gas-phase reaction Zn(nacnac)2 → Zn(nacnac) + nacnac, nacnac: N,N'-dimethyl-2,4-pentanediiminato
functional: ωB97M(2)//PBE0-D3(BJ)
remark: not checked against measurements
bond dissociation enthalpy at 298 K: 411.9 kJ/mol